Computed values

Within HSE06 on r2SCAN geometries, an O atom (bonded to 3 Ga; 3.35 Å from the defect) at interstitial H (charge -1; as a hydroxyl; nearest metals Ga at 2.4 Å, Ga at 2.5 Å, Ga at 2.7 Å, Ga at 3.3 Å and Ga at 3.3 Å) in Ga2O3 with an amorphous structure (remark: such values missed their lab check; a learned potential made the glass; metals trap two of the electrons; includes a lasting rearrangement of the glass; the sign means little, as η is near 1) is found to have a ¹⁷O QCC (C_Q) of -4.15 MHz. An O atom (bonded to 4 Zn; 3.14 Å from the defect) at an O vacancy (charge 0; the missing O was bonded to 1 Ga and 2 Zn; nearest metals Ga at 1.5 Å, Zn at 1.5 Å, Zn at 1.8 Å, Ga at 3.1 Å and Zn at 3.2 Å) in amorphous GaZnO_x (Ga/Zn = 1/5) was studied in DFT (r2SCAN) (remark: such values missed their lab check; a learned potential made the glass), where its ¹⁷O QCC (C_Q) equals -0.54 MHz and its asymmetry η_Q of the quadrupole coupling tensor equals 0.45. Within HSE06 on r2SCAN geometries, an O atom (bonded to 2 In, 1 Ga and 1 Zn; 2.77 Å from the defect) at an O vacancy with one H 2.0 Å away (charge -1; as H on metal; the missing O was bonded to 3 In and 1 Ga; the metals nearest to the vacant site are Ga at 1.8 Å, In at 1.8 Å, In at 2.2 Å, In at 2.4 Å and Ga at 3.8 Å) in amorphous In-Ga-Zn oxide (In:Ga:Zn = 3:2:1) (remark: such values missed their lab check; a learned potential made the glass; it may ionize in a larger cell; metals trap two of the electrons, and in HSE06 such forms are almost never as stable as charge +1) is found to have a ¹⁷O QCC (C_Q) of -2.55 MHz. An O atom (bonded to 1 In and 2 Ga; 3.04 Å from the defect) at interstitial H (charge -1; as a hydroxyl; nearest metals Ga at 2.4 Å, Ga at 2.7 Å, In at 2.7 Å, Ga at 2.8 Å and In at 3.2 Å) in amorphous InGaO_x (In/Ga = 1/5) was studied in HSE06 on r2SCAN geometries (remark: such values missed their lab check; a learned potential made the glass; it may ionize in a larger cell; metals trap two of the electrons, and in HSE06 such forms are almost never as stable as charge +1; the sign means little, as η is near 1), where its ¹⁷O QCC (C_Q) equals 4.61 MHz. Within r2SCAN with semicore states, an O atom (bonded to 3 Ga at 1.81 to 2.04 Å) in amorphous GaZnO_x (Ga/Zn = 5/1) (defect-free, quenched sample 8) (remark: such values missed their lab check; a learned potential made the glass) is found to have a ¹⁷O QCC (C_Q) of 5.49 MHz. An O atom (bonded to 2 Ga and 1 Zn; 3.03 Å from the defect) at an O vacancy (charge 0; the missing O was bonded to 2 Ga and 1 Zn; nearest metals Ga at 1.5 Å, Ga at 1.5 Å, Zn at 2.3 Å, Ga at 2.9 Å and Ga at 3.3 Å) in amorphous GaZnO_x (Ga/Zn = 2/1) was studied in LAK on r2SCAN geometries (remark: such values missed their lab check; a learned potential made the glass; the sign means little, as η is near 1), where its ¹⁷O QCC (C_Q) equals -4.34 MHz. Within LAK on r2SCAN geometries, an O atom (bonded to 1 In, 1 Ga and 1 Zn; 3.24 Å from the defect) at interstitial H (charge -1; as a hydroxyl; nearest metals Zn at 2.5 Å, Ga at 2.5 Å, Ga at 2.6 Å, Zn at 2.9 Å and Ga at 3.1 Å) in a-InGaZnO (In:Ga:Zn = 1:2:1) (remark: such values missed their lab check; a learned potential made the glass; it may ionize in a larger cell; metals trap two of the electrons, and in HSE06 such forms are almost never as stable as charge +1; includes a lasting rearrangement of the glass) is found to have a ¹⁷O QCC (C_Q) of 5.65 MHz. An O atom (bonded to 1 In, 1 Ga and 2 Zn; 3.86 Å from the defect) at interstitial H (charge +1; as a hydroxyl; nearest metals Ga at 2.3 Å, Zn at 2.4 Å, Zn at 2.5 Å, Zn at 2.7 Å and Ga at 2.9 Å) in a-InGaZnO (In:Ga:Zn = 1:3:2) was studied in HSE06 on r2SCAN geometries (remark: such values missed their lab check; a learned potential made the glass; includes a lasting rearrangement of the glass; the sign means little, as η is near 1), where its ¹⁷O QCC (C_Q) equals -2.61 MHz. Within LAK on r2SCAN geometries, an O atom (bonded to 2 Ga and 2 Zn; to 2 Ga and 1 Zn without the defect; 2.66 Å from the defect) at an O vacancy holding two H (charge 0; as two H on metals; the missing O was bonded to 2 Ga and 1 Zn; nearest metals Ga at 1.8 Å, Ga at 2.1 Å, Zn at 2.1 Å, Ga at 3.5 Å and Zn at 3.7 Å) in amorphous Ga-Zn oxide (Ga:Zn = 1:1) (remark: such values missed their lab check; a learned potential made the glass; the sign means little, as η is near 1) is found to have a ¹⁷O QCC (C_Q) of 2.55 MHz. An O atom (bonded to 1 In, 1 Ga and 1 Zn; 3.16 Å from the defect) at an O vacancy (charge 0; the missing O was bonded to 2 In and 2 Zn; nearest metals Zn at 1.8 Å, In at 1.9 Å, Zn at 2.1 Å, In at 2.4 Å and Ga at 3.4 Å) in a-InGaZnO (In:Ga:Zn = 4:2:3) was studied in LAK on r2SCAN geometries (remark: such values missed their lab check; a learned potential made the glass; the sign means little, as η is near 1), where its ¹⁷O QCC (C_Q) equals 4.50 MHz. Within LAK on r2SCAN geometries, an O atom (bonded to 2 In and 1 Ga; 3.12 Å from the defect) at interstitial H (charge -1; as a hydroxyl; nearest metals Ga at 2.5 Å, In at 2.5 Å, In at 2.7 Å, In at 2.7 Å and In at 2.8 Å) in amorphous InGaO_x (In/Ga = 1/1) (remark: such values missed their lab check; a learned potential made the glass; it may ionize in a larger cell; metals trap two of the electrons, and in HSE06 such forms are almost never as stable as charge +1; includes a lasting rearrangement of the glass) is found to have a ¹⁷O QCC (C_Q) of 4.95 MHz. An O atom (bonded to 3 Ga at 1.88 to 1.96 Å) in a-InGaZnO (In:Ga:Zn = 2:3:1) (defect-free, quenched sample 6) was studied in r2SCAN with semicore states (remark: such values missed their lab check; a learned potential made the glass), where its ¹⁷O QCC (C_Q) equals 6.06 MHz. An O atom (bonded to 2 In and 2 Ga; 3.84 Å from the defect) at an O vacancy with one H 3.4 Å away (charge +1; as H on metal; the missing O was bonded to 1 In and 3 Ga; the metals nearest to the vacant site are Ga at 1.8 Å, Ga at 2.0 Å, Ga at 2.2 Å, In at 2.7 Å and Ga at 3.3 Å) in amorphous InGaO_x (In/Ga = 1/2) was studied in DFT (r2SCAN) (remark: such values missed their lab check; a learned potential made the glass), where its ¹⁷O QCC (C_Q) equals -1.52 MHz and its asymmetry η_Q of the quadrupole coupling tensor equals 0.61. An O atom (bonded to 2 In and 2 Zn; 3.30 Å from the defect) at an O vacancy (charge +2; the missing O was bonded to 4 In; nearest metals In at 2.6 Å, In at 2.7 Å, In at 2.7 Å, In at 2.8 Å and Zn at 3.4 Å) in amorphous In-Zn oxide (In:Zn = 1:1) was studied in LAK on r2SCAN geometries (remark: such values missed their lab check; a learned potential made the glass; includes a lasting rearrangement of the glass), where its ¹⁷O QCC (C_Q) equals -3.85 MHz. An O atom (bonded to 2 In and 1 Zn; 1.56 Å from the defect) at an O vacancy holding two H (charge +2; as one H on metal and a hydroxyl; the missing O was bonded to 2 In and 2 Zn; nearest metals In at 2.1 Å, In at 2.1 Å, Zn at 2.2 Å, Zn at 2.5 Å and Ga at 3.4 Å) in amorphous InGaZnO4 quenched at 3 K/ps was studied in LAK on r2SCAN geometries (remark: such values missed their lab check; a learned potential made the glass), where its ¹⁷O QCC (C_Q) equals 3.78 MHz. An O atom (bonded to 2 In and 1 Ga; 1.64 Å from the defect) at interstitial H (charge +1; as a hydroxyl; nearest metals Ga at 2.3 Å, In at 2.4 Å, Ga at 2.6 Å, In at 3.0 Å and In at 3.4 Å) in amorphous In-Ga oxide (In:Ga = 2:1) was studied in DFT (r2SCAN) (remark: such values missed their lab check; a learned potential made the glass; the sign means little, as η is near 1), where its ¹⁷O QCC (C_Q) equals 2.40 MHz and its asymmetry η_Q of the quadrupole coupling tensor equals 0.98. Within DFT (r2SCAN), an O atom (bonded to 1 Ga and 3 Zn; 3.64 Å from the defect) at an O vacancy holding one H (charge +1; as H on metal; the missing O was bonded to 1 Ga and 3 Zn; nearest metals Ga at 1.8 Å, Zn at 2.0 Å, Zn at 2.3 Å, Zn at 2.8 Å and Ga at 3.4 Å) in amorphous In-Ga-Zn oxide (In:Ga:Zn = 1:3:6) (remark: such values missed their lab check; a learned potential made the glass; the sign means little, as η is near 1) is found to have a ¹⁷O QCC (C_Q) of -2.03 MHz and an asymmetry η_Q of the quadrupole coupling tensor of 0.90. An O atom (bonded to 2 In and 1 Zn; 3.32 Å from the defect) at an O vacancy with one H 2.7 Å away (charge -1; as H on metal; the missing O was bonded to 3 In and 1 Zn; the metals nearest to the vacant site are In at 1.5 Å, In at 2.1 Å, Zn at 2.2 Å, In at 2.4 Å and In at 3.7 Å) in amorphous InZnO_x (In/Zn = 2/1) was studied in LAK on r2SCAN geometries (remark: such values missed their lab check; a learned potential made the glass; it may ionize in a larger cell; metals trap two of the electrons, and in HSE06 such forms are almost never as stable as charge +1), where its ¹⁷O QCC (C_Q) equals 4.67 MHz. Within LAK on r2SCAN geometries, an O atom (neighbours Ga at 1.85 Å (which has 4 O), Ga at 1.87 Å (4 O), In at 2.28 Å (6 O); 2.49 Å from the defect) at an O vacancy (charge 0; the missing O was bonded to 2 Ga and 1 Zn; nearest metals Ga at 1.6 Å, Zn at 1.7 Å, Ga at 2.2 Å, Ga at 2.6 Å and In at 3.3 Å) in a-InGaZnO (In:Ga:Zn = 1:4:1) (remark: such values missed their lab check; a learned potential made the glass; the sign means little, as η is near 1) is found to have a ¹⁷O QCC (C_Q) of 3.75 MHz and an asymmetry η_Q of the quadrupole coupling tensor of 0.91. Within LAK on r2SCAN geometries, an O atom (bonded to 3 In at 2.00 to 2.07 Å) in amorphous In-Ga-Zn oxide (In:Ga:Zn = 3:1:1) (defect-free, quenched sample 7) (remark: such values missed their lab check; a learned potential made the glass) is found to have a ¹⁷O QCC (C_Q) of 4.71 MHz. An O atom (bonded to 2 In and 1 Ga at 1.82 to 2.26 Å) in amorphous In-Ga oxide (In:Ga = 3:1) (defect-free, quenched sample 6) was studied in r2SCAN with semicore states (remark: such values missed their lab check; a learned potential made the glass), where its ¹⁷O QCC (C_Q) equals 4.95 MHz. Within HSE06 on r2SCAN geometries, an O atom (bonded to 1 In and 3 Zn; 2.70 Å from the defect) at an O vacancy with two H 4.3 Å away (charge 0; as two H on metals; the missing O was bonded to 4 In; the metals nearest to the vacant site are In at 2.2 Å, In at 2.7 Å, In at 2.7 Å, In at 2.9 Å and Zn at 3.0 Å) in amorphous InZnO_x (In/Zn = 1/2) (remark: such values missed their lab check; a learned potential made the glass; includes a lasting rearrangement of the glass) is found to have a ¹⁷O QCC (C_Q) of 2.75 MHz. An O atom (bonded to 2 In and 2 Zn at 1.90 to 2.24 Å) in amorphous InZnO_x (In/Zn = 1/5) (defect-free, quenched sample 5) was studied in LAK on r2SCAN geometries (remark: such values missed their lab check; a learned potential made the glass), where its ¹⁷O QCC (C_Q) equals 2.43 MHz. Within LAK on r2SCAN geometries, an O atom (of a hydroxyl; neighbours In at 2.12 Å (which has 6 O), In at 2.24 Å (4 O), In at 2.50 Å (6 O); H at 1.003 Å; 1.0 Å from the defect) at interstitial H (charge -1; as a hydroxyl; nearest metals Zn at 2.4 Å, In at 2.6 Å, In at 2.9 Å, In at 3.0 Å and In at 3.0 Å) in amorphous In-Zn oxide (In:Zn = 5:1) (remark: such values missed their lab check; a learned potential made the glass; the structure isn't a minimum in HSE06; it may ionize in a larger cell; metals trap two of the electrons, and in HSE06 such forms are almost never as stable as charge +1; includes a lasting rearrangement of the glass) is found to have a ¹⁷O QCC (C_Q) of -4.92 MHz and an asymmetry η_Q of the quadrupole coupling tensor of 0.43.